Computed values

compound	system	method	remark	result
hcp Ru(0001) / 7.1 O atoms per nm² / fcc Rh(111) junction	layers bottom-up, max. strain 0.3%, close-packed directions parallel	LAK + Landauer transport	the same calculation in r2SCAN missed its lab check on sharp joins of pure metals; an idealized interface	Sharvin-corrected specific resistance 0.642 fΩ m²; mean electron reflection probability for incidence from the lower Ru 49.9 %; mean electron reflectivity seen from the upper Rh 60.9 %; G/A (Landauer) 0.8641 ×10¹⁵ S/m²
MnP-type NiSi(010) / C11b WSi2(110) junction	bottom-to-top order, 5:8 surface-cell match, maximum strain 2.2%, 2° twist between close-packed rows of successive crystals	PBEsol + Landauer transport	the same calculation in r2SCAN missed its lab check on sharp joins of pure metals; an idealized interface; sensitive to the cell, as the crystal has few channels	Sharvin-corrected specific resistance 10.0 fΩ m²; mean probability of reflection for electrons arriving from the underlying NiSi 88.1 %; R̄ for electrons incident from the upper WSi<sub>2</sub> 47.9 %; G/A (Landauer) 0.06788 ×10¹⁵ S/m²
Ni-rich antiphase boundary formed on (1 0 0) between domains of CsCl-type NiAl displaced by 1/2[1 -1 1]	-	PBEsol + Landauer transport	the same calculation in r2SCAN missed its lab check on pure metals' clean boundaries	Sharvin-corrected specific resistance 0.344 fΩ m²; electron reflection coefficient R (mean) 25.5 %; G/A (Landauer) 0.7397 ×10¹⁵ S/m²
CsCl-type NiAl(110) / about 10 Å of melt-quenched W2C / CsCl-type NiAl(110) junction	arithmetic mean of 3 small samples, bottom-up order, close-packed directions of the two crystals parallel	r2SCAN + Landauer transport	this method missed its lab check on sharp joins of pure metals; a learned potential made the glass; the film is partly ordered	Sharvin-corrected specific resistance 2.90 fΩ m²
fcc Rh(111)/TiN(001)/fcc Rh(111) junction with 6 atomic layers of rock-salt TiN	layers named in order from the bottom, domain matching 16:11:16 in surface cells, strain within 1.6%, close-packed rows offset in azimuth by 4° then 4° relative to the preceding layer, one lead twinned relative to the other	r2SCAN + Landauer transport	this method missed its lab check on sharp joins of pure metals; an idealized interface; its magnetic state is unsure; it has moments that may be an artifact	Sharvin-corrected specific resistance 4.16 fΩ m²; electron reflection coefficient R (mean) 90.3 %; G/A (Landauer) 0.2169 ×10¹⁵ S/m²
the stacking fault on (1 1 0) with displacement vector 1/4[1 -1 1] in C11b WSi2	-	PBEsol + Landauer transport	the same calculation in r2SCAN missed its lab check on pure metals' clean boundaries; sensitive to the cell, as the crystal has few channels	Sharvin-corrected specific resistance 21.7 fΩ m²; electron reflection coefficient R (mean) 74.9 %; G/A (Landauer) 0.03453 ×10¹⁵ S/m²
Σ13 (431)[-111] symmetric tilt grain boundary in CsCl-type RuAl	-	PBEsol + Landauer transport	the same calculation in r2SCAN missed its lab check on pure metals' clean boundaries; its magnetic state is unsure	Sharvin-corrected specific resistance 1.06 fΩ m²; electron reflection coefficient R (mean) 59.2 %; G/A (Landauer) 0.5586 ×10¹⁵ S/m²
pair of cubic L1_2 Al<sub>3</sub>Sc(111) leads joined through 3.5 × 10¹⁴ atoms cm⁻² of fluorine	stacking from bottom to top, close-packed rows parallel, leads aligned	LAK + Landauer transport	the same calculation in r2SCAN missed its lab check on sharp joins of pure metals; an idealized interface	Sharvin-corrected specific resistance 1.90 fΩ m²; electron reflection coefficient R (mean) 50.7 %; G/A (Landauer) 0.2662 ×10¹⁵ S/m²
the fcc Ir(111) / 6.9 Si atoms per nm² / fcc Ir(111) junction	listed from the bottom up, close-packed rows parallel, the two leads aligned	PBEsol + Landauer transport	the same calculation in r2SCAN missed its lab check on sharp joins of pure metals; an idealized interface	Sharvin-corrected specific resistance 0.623 fΩ m²; electron reflection coefficient R (mean) 54.1 %; G/A (Landauer) 0.8693 ×10¹⁵ S/m²
Σ21 (111) twist grain boundary in fluorite CoSi2	-	PBEsol + Landauer transport	the same calculation in r2SCAN missed its lab check on pure metals' clean boundaries	Sharvin-corrected specific resistance 1.77 fΩ m²; electron reflection coefficient R (mean) 59.6 %; G/A (Landauer) 0.3371 ×10¹⁵ S/m²
Σ9 (111)/(-1-15)[1-10] asymmetric tilt grain boundary in rock-salt TaC	-	PBEsol + SOC + Landauer transport	the same calculation in r2SCAN missed its lab check on pure metals' clean boundaries	Sharvin-corrected specific resistance 2.50 fΩ m²; R̄ (incident from (111) grain) 74.3 %; R̄ (incident from (-1-15) grain) 71.2 %; G/A (Landauer) 0.2911 ×10¹⁵ S/m²
the CsCl-type NiAl(110) / 4 atomic planes of hcp Ru(0001) / CsCl-type NiAl(110) junction	listed from the bottom up, matched at 7:13:7 surface cells, strained by up to 1.4%, close-packed rows parallel	PBEsol + Landauer transport	the same calculation in r2SCAN missed its lab check on sharp joins of pure metals; an idealized interface	Sharvin-corrected specific resistance 1.46 fΩ m²; electron reflection coefficient R (mean) 60.2 %; G/A (Landauer) 0.4118 ×10¹⁵ S/m²
hcp Ru(0001) / 7 Si atoms nm⁻² / hcp Ru(0001)	listed in order from bottom to top, close-packed rows aligned in plane	r2SCAN + Landauer transport	this method missed its lab check on sharp joins of pure metals; an idealized interface; a lower structure may exist	Sharvin-corrected specific resistance 0.756 fΩ m²; electron reflection coefficient R (mean) 56.2 %; G/A (Landauer) 0.7433 ×10¹⁵ S/m²
asymmetric 33.6° grain boundary (-2 -13 5)/(-3 -3 2) (Σ33) in fcc Al	-	PBEsol + Landauer transport	the same calculation in r2SCAN missed its lab check	Sharvin-corrected specific resistance 0.354 fΩ m²; R̄ (incident from (-2 -13 5) grain) 35.6 %; R̄ (incident from (-3 -3 2) grain) 33.5 %; G/A (Landauer) 0.9748 ×10¹⁵ S/m²
Σ3 (110)/(114)[1-10] asymmetric tilt grain boundary in rock-salt ZrN	-	LAK + Landauer transport	the same calculation in r2SCAN missed its lab check on pure metals' clean boundaries	Sharvin-corrected specific resistance 1.59 fΩ m²; R̄ (incident from (110) grain) 64.6 %; R̄ (incident from (114) grain) 63.2 %; G/A (Landauer) 0.4016 ×10¹⁵ S/m²
metal/barrier/metal stack of bcc Mo(110), 15 atomic planes of N-terminated NaCl-structure TiN(111), and bcc Mo(110)	lowest layer listed first, matched at 10:9:10 surface cells, strain within 0.9%, close-packed rows parallel	PBEsol + Landauer transport	the same calculation in r2SCAN missed its lab check on sharp joins of pure metals; an idealized interface	Sharvin-corrected specific resistance 2.15 fΩ m²; electron reflection coefficient R (mean) 71.9 %; G/A (Landauer) 0.3350 ×10¹⁵ S/m²
the (10-14)[1-210] symmetric tilt grain boundary in hcp Os	-	LAK + Landauer transport	the same calculation in r2SCAN missed its lab check	Sharvin-corrected specific resistance 0.860 fΩ m²; electron reflection coefficient R (mean) 55.6 %; G/A (Landauer) 0.6468 ×10¹⁵ S/m²
W(110)/NiAl(110) interface (bcc W, CsCl-type NiAl)	bottom-to-top order, 6:4 surface-cell match, maximum strain 2.2%, 16° twist between close-packed rows of successive crystals	r2SCAN + Landauer transport	this method missed its lab check on sharp joins of pure metals; an idealized interface	Sharvin-corrected specific resistance 2.55 fΩ m²; mean electron reflection probability for incidence from the lower W 65.2 %; R̄ for electrons incident from the upper NiAl 74.1 %; G/A (Landauer) 0.2729 ×10¹⁵ S/m²
W(110)/RhAl(110) interface (bcc W, CsCl-type RhAl)	bottom-to-top order, 11:6 surface-cell match, maximum strain 0.9%, 9° twist between close-packed rows of successive crystals	PBEsol + Landauer transport	the same calculation in r2SCAN missed its lab check on sharp joins of pure metals; an idealized interface	Sharvin-corrected specific resistance 3.79 fΩ m²; mean electron reflection probability for incidence from the lower W 80.0 %; R̄ for electrons incident from the upper RhAl 56.3 %; G/A (Landauer) 0.1800 ×10¹⁵ S/m²
hcp Ru(0001) interlayer of 7 atomic planes between fcc Cu(111) leads	stack listed bottom to top, 13:12:13 surface unit cells, maximum strain 1.8%, twist between close-packed rows of successive crystals 16° then 16°, leads aligned	r2SCAN + Landauer transport	this method missed its lab check on sharp joins of pure metals; an idealized interface	Sharvin-corrected specific resistance 1.84 fΩ m²; electron reflection coefficient R (mean) 67.1 %; G/A (Landauer) 0.3655 ×10¹⁵ S/m²
CsCl-type NiAl(110) / 6 atomic planes of Ta-terminated anti-CdI2-type Ta2N(0001) / CsCl-type NiAl(110) junction	bottom/middle/top, surface cell ratio 8:11:8, ε<sub>max</sub> = 3.2%, in-plane rotation of close-packed rows between adjacent crystals 8° (lower interface), 8° (upper interface)	LAK + Landauer transport	the same calculation in r2SCAN missed its lab check on sharp joins of pure metals; an idealized interface	Sharvin-corrected specific resistance 2.18 fΩ m²; electron reflection coefficient R (mean) 69.2 %; G/A (Landauer) 0.3181 ×10¹⁵ S/m²
CsCl-type IrAl(110) / NaCl-type TaN(111) (7 atomic planes, Ta-terminated) / CsCl-type IrAl(110) junction	bottom/middle/top, surface cell ratio 8:12:8, ε<sub>max</sub> = 3.2%, in-plane rotation of close-packed rows between adjacent crystals 7° (lower interface), 7° (upper interface)	LAK + Landauer transport	the same calculation in r2SCAN missed its lab check on sharp joins of pure metals; an idealized interface; a layer is distorted or partly rebuilt	Sharvin-corrected specific resistance 25.7 fΩ m²; electron reflection coefficient R (mean) 87.3 %; G/A (Landauer) 0.03400 ×10¹⁵ S/m²
Σ9 (111)/(-1-15) asymmetrical [1-10] tilt grain boundary in fcc silver	-	r2SCAN + Landauer transport	this method missed its lab check	Sharvin-corrected specific resistance 0.119 fΩ m²; electron reflection coefficient R (mean) 9.39 %; G/A (Landauer) 0.7863 ×10¹⁵ S/m²
the asymmetric 48.2° grain boundary (5 -7 1)/(-1 -1 1) (Σ15) in L12 Al3Li	-	LAK + Landauer transport	the same calculation in r2SCAN missed its lab check on pure metals' clean boundaries; a form of nearly equal energy has another resistance	Sharvin-corrected specific resistance 0.759 fΩ m²; R̄ (incident from (5 -7 1) grain) 41.5 %; R̄ (incident from (-1 -1 1) grain) 39.4 %; G/A (Landauer) 0.5331 ×10¹⁵ S/m²
the asymmetric 21.8° grain boundary (1 -5 3)/(1 -17 5) (Σ21) in fcc Cu	-	PBEsol + Landauer transport	the same calculation in r2SCAN missed its lab check	Sharvin-corrected specific resistance 0.136 fΩ m²; R̄ (incident from (1 -5 3) grain) 14.1 %; R̄ (incident from (1 -17 5) grain) 13.0 %; G/A (Landauer) 0.9939 ×10¹⁵ S/m²
L12 Al3Sc(111) / about 5 Å of melt-quenched TaN / L12 Al3Sc(111) junction	lowest-energy of 3 small models, layers bottom-up, close-packed directions parallel, leads aligned	PBEsol + Landauer transport	the same calculation in r2SCAN missed its lab check on sharp joins of pure metals; a learned potential made the glass; the film has reacted with the leads	Sharvin-corrected specific resistance 3.51 fΩ m²; electron reflection coefficient R (mean) 65.5 %; G/A (Landauer) 0.1867 ×10¹⁵ S/m²
asymmetric 21.8° grain boundary (1 -5 3)/(1 -17 5) (Σ21) in CsCl-type IrAl	-	PBEsol + SOC + Landauer transport	the same calculation in r2SCAN missed its lab check on pure metals' clean boundaries; may not be converged	Sharvin-corrected specific resistance 6.74 fΩ m²; R̄ (incident from (1 -5 3) grain) 67.3 %; R̄ (incident from (1 -17 5) grain) 68.0 %; G/A (Landauer) 0.1004 ×10¹⁵ S/m²
bcc Mo(110) / Ir2Si-terminated MnP-type IrSi(101) junction	bottom layer first, 15 lower to 4 upper surface cells, strain at most 2.7%, close-packed rows parallel	LAK + Landauer transport	the same calculation in r2SCAN missed its lab check on sharp joins of pure metals; an idealized interface; may not be converged; a lower structure may exist	Sharvin-corrected specific resistance 4.75 fΩ m²; mean electron reflection probability for incidence from the lower Mo 87.8 %; R̄ for electrons incident from the upper IrSi 40.2 %; G/A (Landauer) 0.1348 ×10¹⁵ S/m²
the asymmetric 52.2° grain boundary (5 -11 3)/(-5 -9 7) (Σ31) in fluorite NiSi2	-	r2SCAN + Landauer transport	this method missed its lab check on pure metals' clean boundaries	Sharvin-corrected specific resistance 3.77 fΩ m²; R̄ (incident from (5 -11 3) grain) 67.0 %; R̄ (incident from (-5 -9 7) grain) 68.3 %; G/A (Landauer) 0.1795 ×10¹⁵ S/m²
bcc Mo(110) / D022 Al3Ti(112) junction	bottom layer first, 12 lower to 3 upper surface cells, strain at most 0.8%, close-packed rows parallel	LAK + Landauer transport	the same calculation in r2SCAN missed its lab check on sharp joins of pure metals; an idealized interface	Sharvin-corrected specific resistance 1.77 fΩ m²; mean electron reflection probability for incidence from the lower Mo 71.8 %; R̄ for electrons incident from the upper Al<sub>3</sub>Ti 39.3 %; G/A (Landauer) 0.3147 ×10¹⁵ S/m²
bcc-Mo(110)/Ti<sub>2</sub>ON/bcc-Mo(110) with a roughly 10 Å melt-quenched Ti<sub>2</sub>ON layer	most stable of 3 small samples, stacking sequence given bottom to top, close-packed rows aligned	PBEsol + Landauer transport	the same calculation in r2SCAN missed its lab check on sharp joins of pure metals; a learned potential made the glass; its magnetic state is unsure	Sharvin-corrected specific resistance 3.77 fΩ m²; electron reflection coefficient R (mean) 81.8 %; G/A (Landauer) 0.2172 ×10¹⁵ S/m²
CsCl-type RuAl(110) / about 10 Å of melt-quenched W2C / CsCl-type RuAl(110) junction	most stable of 3 small samples, stacking sequence given bottom to top, close-packed rows aligned	LAK + Landauer transport	the same calculation in r2SCAN missed its lab check on sharp joins of pure metals; a learned potential made the glass	Sharvin-corrected specific resistance 3.89 fΩ m²; electron reflection coefficient R (mean) 84.1 %; G/A (Landauer) 0.2159 ×10¹⁵ S/m²